Computed values

Formula & Space group & System & Functional & Calculated band gap [eV] \\
\hline
Y₃Sc₃Al₂N₈ & R3m, rhombohedral & uniaxial [11̄00] strain of +1.5% & DFT-r2SCAN & 0.51 \\
LiVRuSi & F4̄3m, cubic & - & DFT-HSE06 & 0.98 \\
Nb₂SiC & P6₃/mmc, hexagonal & - & PBEsol+DMFT & 0.00 \\
Ti₂Nb₂CrN₅ & R3̄m, rhombohedral & R3̄m ordering, 29% unlike pairs & DFT-HSE06 & 0.00 \\
In₆AlP₅Sb₂ & R3m, rhombohedral & -2.4% biaxial strain parallel to (0001) & DFT-HSE06 & 0.00 \\
TiAg₂Al₅ & I4/mmm, tetragonal & - & HSE12 & 0.00 \\
Ti₅Ir₃Ga₂ & P3m1, trigonal & - & rev-vdW-DF2 & 0.00 \\
BiSb₃S₂Se₂Te₂ & Cm, monoclinic & - & B3LYP & 0.47 \\